{"compound": "PdRh2La2", "space_group": "P4/mbm", "system": "(100) slab, 7.4 Å thick layer", "method": "hybrid DFT (HSE06)", "density of states within about 0.2 eV of the Fermi level [states/eV per atom]": 0.208}
{"compound": "HfCoAl2", "space_group": "Cmcm", "method": "DFT (LDA)", "density of states within about 0.2 eV of the Fermi level [states/eV per atom]": 0.511}
{"compound": "Ti2In5", "space_group": "P4/mbm", "system": "(100) surface, 9.9 Å film", "method": "r2SCAN+rVV10", "density of states within about 0.2 eV of the Fermi level [states/eV per atom]": 0.838}
{"compound": "La2ScAg", "space_group": "P4mm", "system": "(110) surface, 5.0 Å film", "method": "DFT-PBEsol", "density of states within about 0.2 eV of the Fermi level [states/eV per atom]": 1.540}
{"compound": "InAgIrMg", "space_group": "F-43m", "system": "(110) slab, 9.1 Å thick layer", "method": "DFT (LDA)", "density of states within about 0.2 eV of the Fermi level [states/eV per atom]": 0.395}
{"compound": "In3Pt2RhMg3", "space_group": "P-62m", "system": "(10-10) slab, 20.0 Å thick layer", "method": "DFT (r2SCAN)", "density of states within about 0.2 eV of the Fermi level [states/eV per atom]": 0.435}
{"compound": "AgZrHf", "space_group": "I4mm", "system": "(100) slab, 8.0 Å thick layer", "method": "DFT (LDA)", "density of states within about 0.2 eV of the Fermi level [states/eV per atom]": 1.110}
{"compound": "BaLa3", "space_group": "P4/mmm", "method": "vdW-DF-cx", "density of states within about 0.2 eV of the Fermi level [states/eV per atom]": 1.468, "mean Fermi velocity [10⁵ m/s]": 2.948}
{"compound": "Sn2Ag3Au4", "space_group": "C2/m", "method": "DFT (LDA)", "density of states within about 0.2 eV of the Fermi level [states/eV per atom]": 0.252}
{"compound": "Au5Ni", "system": "film, in (100) orientation,, approximately 13 Å in thickness, {100}-oriented in the parent tetragonal frame, zinc in place of the outermost gold", "method": "DFT-PBEsol", "density of states within about 0.2 eV of the Fermi level [states/eV per atom]": 0.453}
{"compound": "W2B3", "space_group": "Imm2", "system": "(100) surface, 6.1 Å film", "method": "DFT-PBEsol", "density of states within about 0.2 eV of the Fermi level [states/eV per atom]": 0.302}
{"compound": "RhY2Si2", "space_group": "C2/m", "method": "DFT-PBEsol", "density of states within about 0.2 eV of the Fermi level [states/eV per atom]": 0.681}
{"compound": "NiCo2VSi5", "space_group": "Imm2", "system": "(100) slab, 3.7 Å thick layer", "method": "DFT (LDA)", "density of states within about 0.2 eV of the Fermi level [states/eV per atom]": 0.503}
{"compound": "NbTiZr2N4", "space_group": "P4mm", "system": "(110) slab, 6.7 Å thick layer", "method": "r2SCAN+SOC", "remark": "doubtful", "density of states within about 0.2 eV of the Fermi level [states/eV per atom]": 0.424}
{"compound": "Y3RuNi2", "space_group": "P4/mmm", "method": "DFT (r2SCAN)", "density of states within about 0.2 eV of the Fermi level [states/eV per atom]": 0.503}
{"compound": "Ni5Mg", "space_group": "Cmmm", "method": "hybrid DFT (HSE06)", "density of states within about 0.2 eV of the Fermi level [states/eV per atom]": 0.310, "spin polarisation near the Fermi level [%]": -44.62, "largest spin moment on one atom [μB]": 0.819}
{"compound": "Ga4Mn3", "space_group": "R-3m", "system": "(0001) slab, 6.5 Å thick layer", "method": "DFT (r2SCAN)", "density of states within about 0.2 eV of the Fermi level [states/eV per atom]": 0.560, "spin polarisation near the Fermi level [%]": -34.55}
{"compound": "GaIn2Te3", "space_group": "I4/mmm", "system": "(110) slab, 12.1 Å thick layer", "method": "TM", "remark": "doubtful", "density of states within about 0.2 eV of the Fermi level [states/eV per atom]": 0.396}
{"compound": "Ti3Co2Cu", "space_group": "P4/mmm", "system": "(110) surface, 8.3 Å film", "method": "SOGGA", "density of states within about 0.2 eV of the Fermi level [states/eV per atom]": 1.054, "spin polarisation near the Fermi level [%]": 12.52, "largest spin moment on one atom [μB]": 0.322}
{"compound": "SnPt3", "space_group": "P63/mmc", "system": "(0001) slab, 4.6 Å thick layer", "method": "vdW-DF2", "density of states within about 0.2 eV of the Fermi level [states/eV per atom]": 1.056}
{"compound": "CoNi3Cu4", "space_group": "R3m", "system": "(11-20) surface, 3.7 Å film", "method": "DFT (r2SCAN)", "remark": "doubtful", "density of states within about 0.2 eV of the Fermi level [states/eV per atom]": 0.614, "spin polarisation near the Fermi level [%]": -65.28}
{"compound": "YRh2B2C", "space_group": "I4/mmm", "system": "(100) surface, 9.4 Å film", "method": "DFT (LDA)", "density of states within about 0.2 eV of the Fermi level [states/eV per atom]": 0.315}
{"compound": "Mo3V3Si2", "space_group": "R32", "method": "DFT-PBEsol", "density of states within about 0.2 eV of the Fermi level [states/eV per atom]": 0.411}
{"compound": "In2AuCa", "space_group": "Cmcm", "system": "(110) slab, 8.4 Å thick layer", "method": "DFT (r2SCAN)", "density of states within about 0.2 eV of the Fermi level [states/eV per atom]": 0.415}
{"compound": "Sn3AlCa4", "space_group": "I4/mcm", "system": "(101) slab, 13.3 Å thick layer", "method": "BEEF-vdW", "density of states within about 0.2 eV of the Fermi level [states/eV per atom]": 0.314}
{"compound": "PtWNb6", "space_group": "I4/mmm", "system": "(100) slab, 4.6 Å thick layer", "method": "DFT (r2SCAN)", "density of states within about 0.2 eV of the Fermi level [states/eV per atom]": 1.108}
{"compound": "NbZr2HfN4", "space_group": "P4/mmm", "system": "(110) slab, 4.5 Å thick layer", "method": "r2SCAN+D3(BJ)-ATM", "density of states within about 0.2 eV of the Fermi level [states/eV per atom]": 0.503}
{"compound": "Au3Lu", "system": "film, in (100) orientation,, thickness ≈ 7 Å, Pd substituted for the outermost Au", "method": "hybrid DFT (HSE06)", "density of states within about 0.2 eV of the Fermi level [states/eV per atom]": 0.276}
{"compound": "AgLa2Sr", "space_group": "P4mm", "system": "(110) slab, 5.3 Å thick layer", "method": "DFT (r2SCAN)", "density of states within about 0.2 eV of the Fermi level [states/eV per atom]": 1.033}
{"compound": "Al4La3Ge2", "space_group": "C2/m", "system": "(010) slab, 4.3 Å thick layer", "method": "hybrid DFT (HSE06)", "density of states within about 0.2 eV of the Fermi level [states/eV per atom]": 0.436}
{"compound": "SnAg5Mg4", "space_group": "P4/mmm", "system": "(110) slab, 9.6 Å thick layer", "method": "hybrid DFT (HSE06)", "density of states within about 0.2 eV of the Fermi level [states/eV per atom]": 0.272}
{"compound": "PdFe2Ti3", "space_group": "P4/mmm", "method": "r2SCAN+rVV10", "density of states within about 0.2 eV of the Fermi level [states/eV per atom]": 0.527}